DFT results

| formula | symmetry | method | remark | formation energy per atom [eV per atom] |
|---|---|---|---|---|
| InGaNSb | P3m1 | SevenNet-0 (machine-learned potential) | doubtful: it relaxed to a cell whose proportions differ from the given one's by over 8% | 0.1 |